First-principles data

With GLLB-SC, we obtain for monoclinic SSeSi [P2_1/c, No. 14] (-2% axial strain in the [001] direction) an orientationally averaged effective hole mass (harmonic average) of 1.539 mₑ.
With vdW-DF, we obtain for rhombohedral O6Sc3Y [R-3, No. 148] (remark: doubtful) an orientationally averaged effective hole mass (harmonic average) of 2.211 mₑ.
With TASK, we obtain for rhombohedral Cl6RaSn [R-3, No. 148] (remark: doubtful) an orientationally averaged effective hole mass (harmonic average) of 4.091 mₑ.
With PBEsol+D3, we obtain for monoclinic C38H22 [P2_1/c, No. 14] (at a pressure of 0.5 GPa) an orientationally averaged effective hole mass (harmonic average) of 3.014 mₑ.
With rev-vdW-DF2, we obtain for HP1-S2Si (+3.6% shear, axes [010] and [100]) (remark: doubtful) an orientationally averaged effective hole mass (harmonic average) of 1.384 mₑ.
With r2SCAN, we obtain for CdAl2O4 [R3m] an orientationally averaged effective hole mass (harmonic average) of 4.615 mₑ.
With r2SCAN+D3(BJ)-ATM, we obtain for triclinic C16H11ClO [P1, No. 1] an orientationally averaged effective hole mass (harmonic average) of 2.724 mₑ.
In the lab, GeP2Zn (I-42d) shows a hole mass of 0.5 m_e (chalcopyrite). With r2SCAN, we obtain for chalcopyrite GeP2Zn [I-42d, No. 122] an orientationally averaged effective hole mass (harmonic average) of 0.233 mₑ.
Calculations on monoclinic AtI7Zn4 [Cm, No. 8] with rVV10 (remark: doubtful) yield an orientationally averaged effective hole mass (harmonic average) of 0.720 mₑ.
Calculations on BiF3 [P63/mmc] with LDA (remark: doubtful) yield an orientationally averaged effective hole mass (harmonic average) of 1.817 mₑ.
Calculations on orthorhombic ordered In0.125Ga0.625Al0.25P0.25As0.75 [Fmm2, No. 42] (-4.5% biaxial (001) strain at constant perpendicular cell length) with PBEsol yield an orientationally averaged effective hole mass (harmonic average) of 0.179 mₑ, an energy relative to the unstrained structure of 52.72 meV atom⁻¹ and a direction-averaged in-plane stress σ_ip (positive for tension) of -8.992 GPa.
With rev-vdW-DF2, we obtain for orthorhombic ordered SnSe0.5Te0.5 [Pmn2_1, No. 31] (+1.6% axial strain in the [100] direction) an orientationally averaged effective hole mass (harmonic average) of 0.232 mₑ, an energy relative to the unstrained structure of 0.932 meV atom⁻¹ and an axial stress under uniaxial loading (tensile positive) of 0.629 GPa.
With PBEsol, we obtain for trigonal Mg3STe2 [P3m1, No. 156] an orientationally averaged effective hole mass (harmonic average) of 0.536 mₑ, a modulus of rigidity (Hill average) of 12.28 GPa, an E_Hill of 33.48 GPa, an elastic stiffness constant C11 of 58.57 GPa and an elastic stiffness constant C12 of 33.15 GPa.
Calculations on trigonal Cs2ScTe4Y [P-3m1, No. 164] with r2SCAN yield an orientationally averaged effective hole mass (harmonic average) of 0.424 mₑ, a modulus of rigidity (Hill average) of 17.62 GPa, an E_Hill of 44.19 GPa, an elastic stiffness constant C11 of 50.48 GPa and an elastic stiffness constant C12 of 18.73 GPa.
With WC, we obtain for monoclinic BaS4Ti [C2/c, No. 15] (+2% biaxial strain parallel to (100)) (remark: doubtful) an orientationally averaged effective hole mass (harmonic average) of 1.053 mₑ.
Calculations on tialite (Al2O5Ti) with TASK yield an orientationally averaged effective hole mass (harmonic average) of 1.077 mₑ.